With r2SCAN, we obtain for substitutional vanadium on the titanium site in anatase (titanium dioxide) (net spin 1 μB at charge +2 and 0 μB at charge +1) (remark: the same atoms are lower as another defect; one charge would lose its carrier to a band; such barriers missed their lab check, and real ones can be far lower) a classical activation energy for electron capture at charge +2, from the CC diagram of 0.40 eV. With transition-state theory on r2SCAN+rVV10, we obtain for the reaction Si-O + H2S → Si-SH + H-O of one molecule with one Si-O bond in organosilicate glass (SiCOH) with CH2 as a quarter of its bridges (modelled as Si32C16O48H32) (at one 1.62 Å bond picked for a low product, with the attacked Si bonded to 4 O, and the leaving O to 2 Si at an angle of 131° to the bond) (remark: not checked against measurements; the glass is a bond-switching model; may be several orders of magnitude too high; no tunnelling or back reaction) a log10 rate coefficient (s⁻¹, molecule already at the bond, 25 °C) of -36.2 and a log10 of the reaction rate per bond in s⁻¹ at 25 °C, in equilibrium with the gas at 1 bar of -36.8.